DFT results

MACE-MPA-0 (machine-learned potential) gives orthorhombic Hf₂ZrSnO₈ (#25) an average volume per atom of 12 A^3/atom.

PBE gives monoclinic CoNiSb₆ (#12) (-1% biaxial strain parallel to (001)) a d_max from Sb to its first coordination shell of 2.590 angstrom and a relative change in the (001) interplanar spacing of 0.739 %.